Simulation summary

compound	space group	case	expt.	theory	remark	result
FeCoPt	P-6m2	(11-20) surface, 4.1 Å film	-	r2SCAN	-	mean distance to the nearest neighbour 2.457 Å; distance between the film's outermost nuclei 2.142 Å; shortest distance between two atoms 2.379 Å
cadmium metaniobate	#162	-	CdNb2O6 (Pbcn): density = 5.93 g/cm³ (single crystal, 290 K)	r2SCAN	-	lattice constant a 5.275 Å; lattice constant c 4.764 Å; density 5.701 g/cm³; mean distance to the nearest neighbour 2.027 Å; mean distance from Cd to its 6 nearest neighbours 2.337 Å
In2 Mg1(10-10) slab	#189	14.5 Å slab	-	PBEsol	-	work function 3.77 eV
Co3 Rh1	#166	-	-	MACE-MPA-0 (machine-learned potential)	-	formation energy 0.08 eV/atom
Cl1 Cu1 I2	#11	-	-	PBEsol	-	volume 29.2 Å³/atom
Mg8Ag2In	Imm2	(010) surface, 14.2 Å film	-	LDA	-	work function 3.26 eV
Fe5 Sn1	#164	neutral Fe vacancy (next to 11 Fe and 3 Sn), 36-atom simulation cell, Sn-rich chemical potentials	-	r2SCAN	doubtful: it includes the strain energy of another functional's geometry	formation energy 0.97 eV
Nb2 Pd9 V1	#123	neutral Nb vacancy, vs. pure elements, 24 atoms/cell	-	PET-OMat-S (machine-learned potential)	-	formation energy 1.05 eV
Au4 Ti1(100) slab	#87	9.7 Å slab	-	HSE06	doubtful: it includes the strain energy of another functional's geometry	surface energy 1.71 J/m2
CrRuIr6	P4/mmm	-	-	r2SCAN	-	lattice constant a 5.401 Å; lattice constant c 3.823 Å
Cd4 Hg1 Se1 Te4	#1	Cu incorporated on the Cd sublattice (site 4 of 4), substituted fraction x = 1/12	-	r2SCAN	-	substitution energy 1.31 eV
ScZrRuAg	P4mm	-	-	PBEsol	-	density of states within about 0.4 eV of the Fermi level 0.802 states/eV per atom
Co2 Ga2 Sn1(0001) slab	#164	9.7 Å slab	-	r2SCAN+rVV10	-	theoretical band gap 0.00 eV
germanous oxide	-	Al incorporated on the Ge sublattice in a sheet, x_Al = 25%	-	HSE06	doubtful	ionization energy 4.30 eV
ScMn4P2	P42/mnm	-	-	SevenNet-l3i5 (machine-learned potential)	-	lowest optical phonon at the zone centre (negative if imaginary) 136.1 cm⁻¹
C1 La1 Ru2 Zn2	#123	neutral Ru vacancy, vs. pure elements, 24 atoms/cell	-	r2SCAN	-	formation energy 2.30 eV
Ag1 Au1 Ba1 Mg1	#160	neutral Ba vacancy, vs. pure elements, 32 atoms/cell	-	r2SCAN+SOC	doubtful: it includes the strain energy of another functional's geometry	formation energy 2.68 eV
F6 Ra1 W1	#166	-	-	r2SCAN	-	formation energy -3.11 eV/atom
SeS2	P1	I substituting for S (site 1 of 4), 12.5% I	-	LDA	doubtful: the cells may differ in a second way, such as a distortion that only some of them made, so their differences needn't come from the stated change	theoretical gap between filled and empty levels 0.000 eV
YPt2Pd3	R-3m	-	-	PET-OMAD-S (machine-learned potential)	-	bulk modulus 175 GPa
Cu1 Pd2 Sc1(100) slab	#139	6.0 Å slab	-	r2SCAN	doubtful	density of states within about 0.2 eV of the Fermi level 0.432 states/eV per atom
MgZn2-type BaMg2	-	neutral Mg vacancy (12-fold site), 36 atoms/cell	-	HSE06	-	density of states within about 0.4 eV of the Fermi level 0.687 states/eV per atom
Hg2 Mg1 S4 Zn1(11-20) slab	#160	4.0 Å slab	-	PBEsol	-	theoretical band gap 2.30 eV
Mo3 Ta2(0001) slab	#166	18.5 Å slab	-	r2SCAN	-	density of states within about 0.2 eV of the Fermi level 0.670 states/eV per atom
Ca1 Pt1 Ru1 Si2	#119	Al incorporated on the Si sublattice, substituted fraction x = 1/10	-	optB88-vdW	-	density of states within about 0.4 eV of the Fermi level 0.360 states/eV per atom
B1 Hf4 In2 N1	#164	Zn incorporated on the In sublattice, substituted fraction x = 1/8	-	r2SCAN	-	substitution energy 0.71 eV
1T-vanadium(IV) sulfide	#164	Al incorporated on the vanadium sublattice, x_Al = 25%	-	LDA (VWN)	-	density of states within about 0.4 eV of the Fermi level 0.683 states/eV per atom; spin polarisation near the Fermi level 17.83 %; net spin moment of the cell 0.869 μB; largest spin moment on one atom 0.299 μB
Co1 Cu1 S2	#166	-	-	r2SCAN	-	lattice constant a 3.357 Å; lattice constant c 19.75 Å; density 4.824 g/cm³; mean distance to the nearest neighbour 2.168 Å; shortest distance between two atoms 2.140 Å
Ca3 In4 Mg1	#123	-	-	LDA	-	density of states within about 0.2 eV of the Fermi level 0.389 states/eV per atom
ordered Si0.5Sn0.5(001) slab	#69	slab thickness 5.5 Å, H-passivated	-	HSE12s	-	theoretical band gap 1.37 eV
Cu1 Se4 Ta4 Te4	#119	neutral interstitial Cu, vs. pure elements, 26 atoms/cell	-	r2SCAN	-	formation energy 0.25 eV
As5 P1 Y6	#12	-	-	TM	-	density of states within about 0.4 eV of the Fermi level 0.106 states/eV per atom